Simulation summary

Task: estimate the hybrid DFT (HSE06) result for CoNi₂Al [R3̄m].
Answer: formation energy -0.16 eV per atom

Q: What does PBEsol+D3 give for SrGaPO [P3m1]?
A: The hole mass (harmonic mean over directions) is 0.256 m_e.

Q: What does N12 give for MgZn₄Se₃Te₂ [R3m]?
A: The volume is 25.5 Å³ per atom.

Task: estimate the hybrid DFT (HSE06) result for La2AuAl7 [P4mm].
Answer: bulk modulus 82 GPa

Q: What does BLYP give for Rb2MnCl4Br2 [I4/mmm]?
A: The net magnetic moment is 0.33 μB per atom.

Task: estimate the optB88-vdW result for InSbSeTe₂ [C2/m] (remark: doubtful: it includes the strain energy of another functional's geometry).
Answer: formation energy -0.26 eV per atom

Task: estimate the G0W0+BSE result for ZrSn₂O₆ [P3̄1m].
Answer: refractive index at 589 nm with excitons 2.160

Q: What does vdW-DF2 give for MgCd₂HgTe₄ [Pm] (remark: doubtful: it includes the strain energy of another functional's geometry)?
A: The formation energy is -0.45 eV per atom.

Q: What does mTASK give for NaLiHfF6 [P312] (remark: doubtful)?
A: The hole mass (harmonic mean over directions) is 2.990 m_e.

Task: estimate the DFT (PBEsol) result for LiCaCO₃F [P6̄m2] (remark: without LO-TO splitting).
Answer: highest zone-center phonon frequency 1440 cm⁻¹

Q: What does DFT (PBEsol) give for Ru₇Pt [P6̄m2]?
A: The elastic constant C33 is 642.9 GPa, the elastic constant C44 is 156.2 GPa, the Poisson's ratio (Hill average) is 0.272, the longitudinal speed of sound in a polycrystal is 6.471 km/s, the transverse speed of sound in a polycrystal is 3.621 km/s and the elastic Debye temperature is 503.5 K.

Experiment gives MgCl2 (chloromagnesite, R-3m) a density of 2.339 g/cm³ (calculated from cell, X-ray).
Q: What does DFT (PBEsol) give for MgCl2 [I-42d] (remark: doubtful)?
A: The lattice constant a is 6.051 Å, the lattice constant c is 10.10 Å and the density is 1.710 g/cm³.

Q: What does DFT (PBEsol) give for LaAl₂Si₂ [P3̄m1] (+1% biaxial strain in the (0001) plane) (remark: without LO-TO splitting)?
A: The highest zone-center phonon frequency is 359 cm⁻¹.

Q: What does BLYP give for Ti₂TaVMn [Fmm2]?
A: The net magnetic moment is 0.00 μB per atom.

Q: What does optB88-vdW give for Mn₄Ru₂AlGa₅ [I4mm] (remark: not the ground state; doubtful: it includes the strain energy of another functional's geometry)?
A: The energy of mixing from Mn2RuAl3 and Mn2RuGa3 in the P4/mmm structure is -2.486 meV/atom.

Q: What does r2SCAN+rVV10 give for Ga₃AlP₂Sb₂ [Cmm2] (+1.5% uniaxial strain along [001])?
A: The energy relative to the unstrained cell is 1.375 meV/atom and the uniaxial stress, positive in tension is 1.222 GPa.